Compound  Symmetry  Functional  Result
BiScSe2Te  R3m, #160  DFT-LDA  formation energy -0.89 eV per atom
In2Ga2P3As  Pm, #6  GGA-PBE  electron effective mass 0.06 electron masses